First-principles data

r²SCAN gives Al-site Cu at the [001] symmetric tilt Σ5 (210) boundary in the L1₂ intermetallic Al3Sc (substitutional at an Al site 2.2 Å from the GB plane, one solute per 1.12 nm²) (remark: not checked against measurements) a bulk-to-segregation-site energy difference for the solute, substitutional in bulk Al3Sc as reference (negative = exothermic segregation) of -0.42 eV.